Task: estimate the r²SCAN+rVV10 result for C2H10Li2N2O8S2 (space group C2/c, monoclinic).
Answer: root-mean-square displacement of Li along one axis at 0 K 0.082 Å, root-mean-square displacement of C along one axis at 0 K 0.070 Å, root-mean-square displacement of O along one axis at 0 K 0.067 Å, root-mean-square displacement of N along one axis at 0 K 0.067 Å, root-mean-square displacement of H along one axis at 0 K 0.136 Å and root-mean-square displacement of S along one axis at 0 K 0.046 Å

Q: What does HSE06 with spin–orbit coupling give for electrons in pyrochlore La2Ti2O7 (space group Fd-3m)?
A: The 300 K Seebeck coefficient when doped to 1e+18 carriers per cubic centimeter is -551 uV/K, the 300 K Seebeck coefficient when doped to 1e+19 carriers per cubic centimeter is -355 uV/K, the 300 K Seebeck coefficient when doped to 1e+20 carriers per cubic centimeter is -174 uV/K and the 300 K Seebeck coefficient when doped to 1e+21 carriers per cubic centimeter is -84 uV/K.

Task: estimate the r²SCAN+U result for CaTi2O4 (space group Cmcm).
Answer: maximum phonon frequency 746 cm⁻¹, highest long-wavelength LO phonon frequency ω_LO 738 cm⁻¹, phonon band centre 358 cm⁻¹, Debye temp. (from avg. phonon frequency) 686 K, largest gap in the phonon spectrum 0 cm⁻¹ and ZPVE 66.5 meV atom⁻¹

Q: What does DFT-r2SCAN give for tetragonal MnFeAs?
A: The F_vib(50 K) is 32 meV atom⁻¹, the F_vib(100 K) is 29 meV atom⁻¹, the F_vib(200 K) is 12 meV atom⁻¹, the F_vib(298 K) is -16 meV atom⁻¹, the F_vib(600 K) is -145 meV atom⁻¹ and the F_vib(1000 K) is -375 meV atom⁻¹.

Task: estimate the r²SCAN+rVV10 result for Ca2GeBr6 (space group P-31m, trigonal).
Answer: F_vib(50 K) 20 meV atom⁻¹, F_vib(100 K) 13 meV atom⁻¹, F_vib(200 K) -15 meV atom⁻¹, F_vib(298 K) -55 meV atom⁻¹, F_vib(600 K) -221 meV atom⁻¹ and F_vib(1000 K) -501 meV atom⁻¹

Task: estimate the DFT-r2SCAN result for BaI2·2H2O (space group C2/c).
Answer: volume 18.9 Å3/atom

Q: What does r²SCAN+U give for BaMn2(P2O7)2 (space group P-1, triclinic)?
A: The magnetic moment per atom is 0.00 μB/atom.

Q: What does DFT-HSE06 give for CB electrons in HoP5 (space group P21/m, monoclinic)?
A: The 300 K Seebeck coefficient when doped to 1e+18 carriers per cubic centimeter is -428 uV/K, the 300 K Seebeck coefficient when doped to 1e+19 carriers per cubic centimeter is -232 uV/K and the 300 K Seebeck coefficient when doped to 1e+20 carriers per cubic centimeter is -72 uV/K.

Task: estimate the r²SCAN with spin–orbit coupling result for CB electrons in HgCd2Se2S (space group Cmc21, orthorhombic) (remark: The undoped crystal's own electrons and holes change the coefficient by 10 μV/K or more up to 10¹⁸ per cm³ at 900 K, and the second set's often at heavier doping and lower temperature too. Those values hang on the gap, and on giving electrons and holes the same relaxation time. r2SCAN usually makes a gap too narrow. HSE06 gives these bands a gap of 1.11 eV).
Answer: 900 K Seebeck coefficient when doped to 1e+18 carriers per cubic centimeter -304 uV/K and 900 K Seebeck coefficient when doped to 1e+19 carriers per cubic centimeter -157 uV/K

Q: What does r²SCAN with spin–orbit coupling give for CB electrons in Zn2Pt3O8 (space group C2/m, monoclinic)?
A: The peak relaxation-time-normalized power factor at 300 K is 20 ×10¹⁰ W/(m K² s), the peak relaxation-time-normalized power factor at 600 K is 41 ×10¹⁰ W/(m K² s) and the peak relaxation-time-normalized power factor at 900 K is 50 ×10¹⁰ W/(m K² s).

Q: What does r²SCAN+rVV10 give for Ba2ZnS3 (space group Pnma, orthorhombic) (remark: without LO-TO splitting)?
A: The highest optical phonon frequency at Γ is 321 cm⁻¹.

Q: What does r²SCAN with spin–orbit coupling give for positive charge carriers (holes) in MgZnSeS (space group P3m1, trigonal)?
A: The peak thermoelectric power factor per relaxation time at 300 K for a thermopower magnitude of 100 μV/K or more is 5.3 ×10¹⁰ W/(m K² s) and the peak thermoelectric power factor per relaxation time at 600 K for a thermopower magnitude of 100 μV/K or more is 18 ×10¹⁰ W/(m K² s).

Task: estimate the DFT-r2SCAN result for Ca2YNbO6 (space group P21/c).
Answer: static dielectric constant κ 39.3
In the lab, Ca(Y0.5Nb0.5)O3 (alloy, orthorhombic Pbnm, Pnma) shows a static permittivity of 31 (ceramic, at microwave frequencies).

Q: What does r²SCAN and r²SCAN+rVV10 give for CaSn2N2 (space group R-3m, rhombohedral)?
A: The static dielectric constant κ is 16.5.

Task: estimate the DFT-r2SCAN result for BiGaO3 (space group R3c, rhombohedral) (remark: signs depend on the cell's orientation).
Answer: piezoelectric constant d15 308 pC/N, piezoelectric constant d22 106 pC/N, piezoelectric constant d31 5.5 pC/N and piezoelectric constant d33 16.6 pC/N

Task: estimate the HSE06 with spin–orbit coupling result for holes in SbF5 (space group C2/c) (remark: The holes are so heavy that they may hop rather than move in bands, which the calculation assumes).
Answer: 600 K Seebeck coefficient when doped to 1e+18 carriers per cubic centimeter 864 uV/K, 600 K Seebeck coefficient when doped to 1e+19 carriers per cubic centimeter 665 uV/K, 600 K Seebeck coefficient when doped to 1e+20 carriers per cubic centimeter 467 uV/K and 600 K Seebeck coefficient when doped to 1e+21 carriers per cubic centimeter 266 uV/K

Task: estimate the r²SCAN+rVV10 result for anti-Th3P4-type Pr4Bi3.
Answer: average vibrational frequency of the praseodymium atoms 90 cm⁻¹ and average vibrational frequency of the bismuth atoms 79 cm⁻¹

Task: estimate the DFT-r2SCAN result for Mg3CdO4 (space group Pmn21, orthorhombic).
Answer: F_vib(50 K) 68 meV atom⁻¹, F_vib(100 K) 67 meV atom⁻¹, F_vib(200 K) 59 meV atom⁻¹, F_vib(298 K) 44 meV atom⁻¹, F_vib(600 K) -38 meV atom⁻¹ and F_vib(1000 K) -201 meV atom⁻¹

Q: What does HSE06 with spin–orbit coupling give for positive charge carriers (holes) in Sc2Te3 (space group Fddd, orthorhombic)?
A: The 600 K Seebeck coefficient when doped to 1e+18 carriers per cubic centimeter is 71 uV/K, the 600 K Seebeck coefficient when doped to 1e+19 carriers per cubic centimeter is 224 uV/K and the 600 K Seebeck coefficient when doped to 1e+20 carriers per cubic centimeter is 102 uV/K.

Q: What does DFT-r2SCAN give for Cu2BS3 (space group Cc, monoclinic)?
A: The average vibrational frequency of the copper atoms is 145 cm⁻¹, the average vibrational frequency of the boron atoms is 544 cm⁻¹ and the average vibrational frequency of the sulfur atoms is 308 cm⁻¹.

Task: estimate the r²SCAN+U result for BaFe3(PO4)3 (space group Imma, orthorhombic).
Answer: root-mean-square displacement of Ba along one axis at 298 K 0.090 Å, root-mean-square displacement of Fe along one axis at 298 K 0.076 Å, root-mean-square displacement of P along one axis at 298 K 0.065 Å and root-mean-square displacement of O along one axis at 298 K 0.085 Å

Q: What does DFT-r2SCAN give for TiRhBi (space group F-43m, cubic)?
A: The maximum phonon frequency is 257 cm⁻¹, the highest long-wavelength LO phonon frequency ω_LO is 251 cm⁻¹, the phonon band centre is 161 cm⁻¹, the Debye temp. (from avg. phonon frequency) is 309 K, the largest gap in the phonon spectrum is 40 cm⁻¹ and the ZPVE is 30.0 meV atom⁻¹.

Q: What does DFT-r2SCAN give for CaTi2O4-type MgAl2O4 (at 300 K)?
A: The cubic anharmonic force as a percentage of the harmonic force at classical thermal displacements is 11, the percentage share of four-phonon interactions in the scattering of heat-conducting phonons is 9 and the percentage of lattice thermal conductivity from wave-like tunnelling is 5.

Q: What does DFT-r2SCAN give for alpha-alane (AlH3) (at 300 K)?
A: The median mean free path of heat-carrying phonons is 96 nm, the median heat-carrier speed is 5.3 km s⁻¹ and the median lifetime of heat-carrying phonons is 20 ps.